single Cu adatom at an A-type step on Cu(111) with 50% Ge in the edge row, at every other site
functional: transition-state theory on PBEsol with r2SCAN+rVV10's prefactor
remark: the same calculation in r2SCAN+rVV10 missed its lab check on barriers; the added element's arrangement is assumed; the prefactor is assumed, and may be tenfold off
single-path rate of adatom descent at the step via atomic exchange at 25 °C: 8.8e+09 s⁻¹
single-path rate of adatom descent at the step via atomic exchange at 100 °C: 2.6e+10 s⁻¹
single-path rate of adatom descent at the step via atomic exchange at 250 °C: 9.1e+10 s⁻¹

single Ir adatom at an A step (with a square microfacet) of Rh(111)
functional: transition-state theory on PBEsol
remark: the same calculation in r2SCAN+rVV10 missed its lab check on barriers; the adatom is metastable, as it's lower once it enters or rearranges the surface; the prefactor is assumed, and may be tenfold off
single-path rate of adatom descent at the step via atomic exchange at 25 °C: 8.1e+08 s⁻¹
single-path rate of adatom descent at the step via atomic exchange at 100 °C: 4e+09 s⁻¹
single-path rate of adatom descent at the step via atomic exchange at 250 °C: 2.5e+10 s⁻¹
single-path rate of adatom descent at the step via atomic exchange at 400 °C: 6.8e+10 s⁻¹